Calculated properties

compound	space group	case	theory	remark	energy of formation [eV/atom]
IrCo8	I4/mmm	-	DFT-HSE06	doubtful: the cell isn't fully relaxed	-0.21
SrLi2S2	I41/amd	-	SevenNet-0+D3(BJ) (machine-learned potential)	-	-1.59
Ti2CoSi2	P4/mbm	-	DFT-r2SCAN	-	-0.74
Pt2HgSn4	R-3m	-	r2SCAN+rVV10	doubtful: it includes the strain energy of another functional's geometry	-0.38
Ba3CaW2O6F8	P1	-	DFT (LDA)	doubtful: it includes the strain energy of another functional's geometry	-3.54
Ta2MoSi2C5	P3m1	-	SCAN+rVV10	doubtful: it includes the strain energy of another functional's geometry	0.11
Si3CS8	C2	-	DFT-PBEsol	-	-0.31
Y4PdAl3	Pmm2	-	DFT-PBEsol	-	-0.52
Ag2TlFeS4	I-4	-	PET-OMat-S (machine-learned potential)	-	-0.17
Hf2VS2Se4	P-3m1	-	r2SCAN+rVV10	-	-1.39
Ti2Co3Cu	R-3m	-	DFT-PBEsol	-	-0.23
cubic perovskite PbHfO3	-	-	DFT-HSE06	-	-2.63
Na3PSe4	Pmn2_1	-	r2SCAN+D3(BJ)	doubtful: it includes the strain energy of another functional's geometry	-0.82
TiTa2Ge2	P4/mbm	-	DFT (LDA)	doubtful: it includes the strain energy of another functional's geometry	-0.49
SiNbO4	I-4m2	-	DFT-PBEsol	-	-2.53
WPt6Ti5	Cmmm	-	r2SCAN+D3(BJ)	-	-0.88
Sn2Sc2Te5	P-3m1	-	DFT (LDA)	doubtful: it includes the strain energy of another functional's geometry	-0.73
In2Ge	Fm-3m	-	rSCAN	doubtful: it includes the strain energy of another functional's geometry	0.12
HgAsP	I212121	-	DFT-PBEsol	-	0.06
Hf2FeSi	Amm2	-	DFT-PBEsol	-	-0.61
V5Ge	P-62m	-	DFT-r2SCAN	-	0.00
La3Pt2N3P2	I4/mmm	-	MACE-MPA-0 (machine-learned potential)	-	-1.19
GeSnO3	Pm-3m	-	DFT-HSE06	-	-0.96
Pd4Al3Ga3	Pm	Pm order with 61% unlike pairs	DFT-r2SCAN	-	-0.68